* Ta (Im-3m), Zn on Ta's site at the 1/2⟨111⟩ screw dislocation, Burgers vector 1/2⟨111⟩, line along ⟨111⟩, one defect per 8.5 Å of line: DFT (PBEsol) (remark: the same calculation in r2SCAN missed its lab check) binding energy to the dislocation (positive if they attract) 0.28 eV